First-principles data

| Compound | Space group | Method | Remark | Result |
|---|---|---|---|---|
| LiAlH$_{4}$ | Pban, no. 50 | r2SCAN | the crystal is unstable | H$_{2}$ removal energy averaged over the entire H$_{2}$ content 0.34 eV per molecule |
| Ni$_{2}$InGaO$_{5}$ | C2/m, no. 12 | r²SCAN+U | - | calculated minimum direct energy gap 1.57 eV |
| MnCo$_{2}$P(331) surface | Fm$\bar{3}$m, no. 225 | r2SCAN | - | workfunction 4.50 eV |
| ZrRh$_{4}$Ir | P4/mmm, no. 123 | r2SCAN | - | E$_{f}$ -0.48 eV atom⁻¹ |